Task: estimate the PBEsol+U result for cubic perovskite KVF3 (remark: not the ground state).
Answer: largest local magnetic moment (spin contribution) 2.709 μB